crystal & system & method & remark & shortest center-to-ligand Si-F distance [Å] & longest Si–F distance from the central atom to a ligand [Å] & silicon–nitrogen distance [Å] & smallest F–Si–F bond angle [degrees] & largest F–Si–F bond angle [degrees] & F-Si-N bond angle (min.) [degrees] \\
\hline
gaseous SiF3(NHMe)⁻ & doublet, anion of: trifluoro(methylamino)silane & ωB97X-D3(BJ) & the ion is at best metastable & 1.655 & 1.704 & 1.749 & 93 & 168 & 92 \\